Computed values

## O-vacancy defect near the interface between HfSiO₄ and Si(001), 0.4 Å into the amorphous HfSiO4 from interface 1, the upper (001) face of Si against HfSiO4, total charge 0, reaction: the O vacancy + H2 → 2 H on its cations
hybrid DFT (HSE06) results
remark: one path at one site in one model; not checked against measurements
activation energy of the forward reaction: 0.88 eV
reverse energy barrier: 1.04 eV
energy change of the reaction (products minus reactants): -0.16 eV

## α-molybdic oxide (space group Pnma), B substituting for Mo (BMo)
hybrid DFT (HSE06) results
remark: the host's gap is unsure
transition level ε(3-/-) measured from the VBM: 2.81 eV
transition level ε(3-/-) measured down from the CBM: 0.70 eV

## bare Ru(0001), ordered monolayer of the sulfonic acid C10H5F17O3S (R-SO3H → RSO3* + ½ H2, R = 1H,1H,2H,2H-perfluorodecyl), 2.65 molecules per nm², 1 per cell
optB88-vdW on rev-vdW-DF2 geometries results
remark: not checked against measurements
ΔE_rxn per molecule (vs uncoated surface + gas, negative if favourable): -2.90 eV

## a Ga vacancy with added H near the interface of amorphous HfO2 on amorphous InGaZnO4, 1.0 Å into the amorphous InGaZnO4 from interface 1
DFT (r2SCAN) results
remark: one site in one model; includes a wider rearrangement of the stack; an unsure charge correction; its depth differs with its charge; not checked against measurements
energy change on passivation, atoms exchanged with H₂ molecules, Fermi level at midgap of amorphous InGaZnO₄ (negative if exothermic): -2.10 eV

## pristine p(2×2)-reconstructed Si(100) with buckled dimers, reacted SiH2(NEt2)2 (split into C4H12NSi (on Si) and C4H10N (on Si)), at a coverage of 0.42/nm²
r²SCAN on r²SCAN+rVV10 geometries results
remark: other products may be lower
adsorbate-induced VL shift vs. the surface before adsorption: -0.80 eV

## Si₃N₄/Si(001), Si atom (bonded to 4 N at 1.69 to 1.79 Å; 2.8 Å from the defect's centre; 3.1 Å into the amorphous Si3N4 from the interface) at interstitial H (charge +1; 4.2 Å into the amorphous Si3N4 from the interface) in a stack
HSE06 ΔSCF results
remark: atoms' shifts narrowly missed their lab check; one small model of the interface; the frozen core made Si's shifts 12% too large in test molecules; includes this model's interface dipole
binding-energy shift of the Si 2p photoemission line from its mean position in the defect-free Si interior: 2.82 eV

## the gas-phase protolysis IrCl3 + H2O2 → Ir(OOH)Cl2 + HCl
transition-state theory with Eckart tunneling on CCSD(T)//ωB97X-D3(BJ) results
remark: the same calculation in ωB97M-V missed its lab check on rates; overstated, as the saddle lies below the reactants; strong spin-orbit coupling is left out; its basis overbinds saddles with such heavy atoms, so the barrier is probably too low
log10 of the high-pressure-limit rate constant (cm³ molecule⁻¹ s⁻¹) at 100 °C: -13.1
log10 of the high-pressure-limit rate constant (cm³ molecule⁻¹ s⁻¹) at 200 °C: -13.3
log10 of the high-pressure-limit rate constant (cm³ molecule⁻¹ s⁻¹) at 300 °C: -13.5
log10 of the high-pressure-limit rate constant (cm³ molecule⁻¹ s⁻¹) at 400 °C: -13.5

## V2N (space group P-31m), In on N's site, the lowest of the inequivalent sites
DFT (r2SCAN) results
remark: not checked against measurements
E_sol(In) vs. bulk In and N₂: 9.52 eV

## wurtzite aluminium nitride, pair made of Zr substituting for Al and a vacant Al site (ZrAl–VAl), charge 0, spin 1, about Cs symmetry, nucleus: Al with 4 N at 1.87 to 1.89 Å, 1.87 Å from the atom with the most spin, mean of 2 alike, the lower in isotropic coupling's size of 2 such
DD-PBE0 on HSE06 geometries results
remark: the sign means little, as η is near 1
²⁷Al quadrupolar coupling constant: -3.06 MHz

## amorphous InGaZnO_x (In/Ga/Zn molar ratio 3/2/1), O atom (neighbours Ga at 1.87 Å (which has 5 O), In at 2.22 Å (6 O), In at 2.24 Å (5 O), In at 2.28 Å (5 O); 2.54 Å from the defect) at interstitial H (charge -1; as H on metal; nearest metals In at 1.8 Å, Ga at 2.4 Å, Ga at 2.9 Å, In at 2.9 Å and Zn at 3.0 Å)
DFT (r2SCAN) results
remark: such values missed their lab check; a learned potential made the glass; usually not the lowest form at this charge
¹⁷O NMR quadrupolar coupling parameter C_Q: 1.51 MHz
electric field gradient asymmetry parameter: 0.63

## bare GaN(10-10), ordered monolayer of the carboxylic acid C3H6O2 (R-COOH → RCOO* + H*, R = ethyl, H* on a surface anion), 2.43 molecules per nm², 2 per cell
rev-vdW-DF2 results
remark: this kind of calculation missed its lab check
d_SAM (top uncoated-surface atom to top adsorbate atom, excl. H): 3.7 Å

## InGaZnO₄ (amorphous, low density, 5.53 g/cm³), In atom (with a share of the trapped electrons; neighbours O at 2.14, 2.21, 2.22 and 2.36 Å; H at 1.96 Å; nearest metal Zn at 2.80 Å; 1.93 Å from the defect) at an O vacancy with one H 2.2 Å away (charge -1; as H on metal; the missing O was bonded to 2 In and 1 Ga; the metals nearest to the vacant site are In at 1.4 Å, In at 1.9 Å, Ga at 2.9 Å, Zn at 3.0 Å and Ga at 3.1 Å)
DFT (r2SCAN) results
remark: not checked against measurements; a learned potential made the glass; it may ionize in a larger cell; metals trap two of the electrons, and in HSE06 such forms are almost never as stable as charge +1; without the cell's charged background, about 0.2 eV higher per unit of positive charge; with the core hole its sign may differ
initial-state contribution to the In 1s binding energy shift from the average over In atoms in the defect-free film: 0.09 eV
In 1s binding energy shift in the initial-state approximation, relative to the same atom without the defect: -0.18 eV